DFT results

solid In(iPr-guan)2(NMe2), molecular crystal, space group P21/c, 4 formula units per primitive cell, hypothetical packing copied from the Ga analogue; rev-vdW-DF2; mean In-N bond length 2.231 Å; shortest intermolecular d(H···H) 2.19 Å; shortest intermolecular C···H distance 2.88 Å; shortest intermolecular d(C···C) 3.58 Å